Calculated properties

| Compound | Space group | Theory | Distance to the next valence band [eV] |
|---|---|---|---|
| C18H10ClN3O3 | P-1 | r2SCAN+rVV10 | 0.22 |
| barium hexafluorohafnate | R3̄m, rhombohedral | r²SCAN | 0.32 |
| C₁₀H₁₀N₄O | Cc, monoclinic | r2SCAN+rVV10 | 0.17 |
| Pb₂SnS₃ (lead tin sulfide) | Imm2, orthorhombic | r2SCAN+rVV10 | 1.32 |
| YNb2O5N | P1 | r²SCAN | 0.01 |
| β-uranyl sulfate | P2₁/c, monoclinic | r²SCAN | 0.00 |
| InSiSe3 | P-31m | r2SCAN+rVV10 | 0.00 |
| C₁₇H₁₈N₂O₃ | P1̄, triclinic | r2SCAN+rVV10 | 0.20 |